1. hexagonal Zr3Ti3Sn2Ga [P-62m, No. 189]: r2SCAN crystallographic density D_x 6.639 g/cm³, mean NN distance 2.765 angstrom, lattice constant a 7.376 angstrom, c lattice constant 3.846 angstrom, Ga-site bond length averaged over the 9 nearest neighbours 2.699 angstrom